Mn at the Σ3 (111) symmetric tilt boundary about [1-10] in bcc Mo, substitutional at Mo site, 1.45 solute atoms/nm²
functional: r²SCAN
shortest Mn-Mo distance: 2.38 Å
Bader charge of the Mn solute: -0.19 e
expansion normal to the boundary, relative to the clean one: -0.09 Å